Calculated properties

* rhombohedral Sn2Al3Zn3Li12 (space group R3m): r2SCAN density 3.12 g/cm³, energy above competing phases 19 meV/atom, cohesive energy 2.33 eV/atom, states at Fermi level 0.20 per eV per atom
* Mg2SnO4 (space group Cmmm): r2SCAN density 4.73 g/cm³, energy above competing phases 124 meV/atom, cohesive energy 4.97 eV/atom [lab value: Mg2SnO4 (Fd-3m): density 4.74 g/cm³]
* tetragonal Cs3NbO8 (space group I-42m): r2SCAN+rVV10 density 4.65 g/cm³, energy above competing phases 67 meV/atom, cohesive energy 4.26 eV/atom
* rhombohedral Pb2Na2O3 (space group R3c): r2SCAN density 6.38 g/cm³, cohesive energy 3.65 eV/atom
* Zr2PH2 (space group P-3m1): r2SCAN density 5.50 g/cm³, energy above competing phases 27 meV/atom, cohesive energy 4.86 eV/atom, states at Fermi level 0.34 per eV per atom
* NaLuMg(CN2)F4 (space group Pnma): r2SCAN density 4.01 g/cm³, energy above competing phases 78 meV/atom, cohesive energy 5.39 eV/atom
* rutile GeO2 (space group P42/mnm): r2SCAN density 6.17 g/cm³ [lab value: density 6.2777 g/cm³ (rutile, 298 K, X-ray density)]
* tetragonal HgRuCsAs (space group P4/nmm): PBEsol density 7.77 g/cm³, states at Fermi level 0.54 per eV per atom
* monoclinic ThZrCN4 (space group Pm): r2SCAN density 5.47 g/cm³, energy above competing phases 31 meV/atom, cohesive energy 6.76 eV/atom
* orthorhombic TaCuRb2S4 (space group Fddd): r2SCAN+rVV10 density 4.13 g/cm³, energy above competing phases 6 meV/atom, cohesive energy 4.57 eV/atom
* Mg4HgO5 (space group R-3m): r2SCAN density 5.86 g/cm³, energy above competing phases 24 meV/atom, cohesive energy 4.59 eV/atom
* orthorhombic Ni5LaSb3 (space group Pnma): r2SCAN density 8.68 g/cm³, energy above competing phases 50 meV/atom, cohesive energy 4.29 eV/atom, states at Fermi level 0.51 per eV per atom
* rhombohedral NbTi4N5 (space group R-3m): r2SCAN density 6.05 g/cm³, energy above competing phases 42 meV/atom, cohesive energy 6.69 eV/atom, states at Fermi level 0.41 per eV per atom
* LiCa2NTe (space group P4/mmm): r2SCAN density 3.74 g/cm³, energy above competing phases 1 meV/atom, cohesive energy 3.83 eV/atom
* Cs2TlIrBr6 (space group P63mc): r2SCAN density 4.99 g/cm³, energy above competing phases 12 meV/atom, cohesive energy 3.05 eV/atom
* orthorhombic ordered IrTeI0.5Br0.5 (space group Pmm2): r2SCAN+rVV10 density 8.69 g/cm³, energy above competing phases 36 meV/atom, cohesive energy 4.12 eV/atom, states at Fermi level 0.09 per eV per atom